Simulation summary

Crystal  Space group  Case  Functional  Result
NiCoTi₂Si₂  R3m  (0001)-plane biaxial strain: +3%  PBEsol  strain-induced change in total energy 14.63 meV per atom; avg. in-plane stress (+ = tension) 4.833 GPa
C₈H₇NO₂  P2₁  P = 1 GPa  rVV10  lowest optical phonon frequency at Γ (imaginary shown as negative) 53.95 cm^-1
MnLaSbO₆  P312  P = 3 GPa  HISS  calculated VBM–CBM gap 4.95 eV
ordered ZnS₀.₅Se₀.₅  I4₁/amd  -  PBEsol  V/N 17.1 Å^3/atom
CS₂  Pa-3  -  rVV10  total energy with respect to the Cmce structure 1323 meV per atom
CuNiRh₄  P3m1  -2.4% axial strain in the [0001] direction  PBEsol  calculated VBM–CBM gap 0.00 eV
C₈Br₈O₂Te₂  P-1  -  LDA  conduction-band effective mass 8.56 mₑ
BiLuBa₂O₆  R-3  -  PBEsol+D3(BJ)  V/N 15.2 Å^3/atom
Pd₂Ir  I4/mmm  -  mTASK  N(E) within ~0.2 eV of EF 1.642 states/eV per atom; mean Fermi speed 3.447 10⁵ m/s
Nb₃S₅Se  P3m1  constrained to the Re₃S₅Se lattice  TM  N(E) within ~0.2 eV of EF 0.889 states/eV per atom
SnC  P6₃mc  +0.8% axial strain in the [11-20] direction  SevenNet-0 (machine-learned potential)  V/N 16.5 Å^3/atom
vacancy-ordered double perovskite Cs₂TeI₆  -  -  r2SCAN  V/N 46.7 Å^3/atom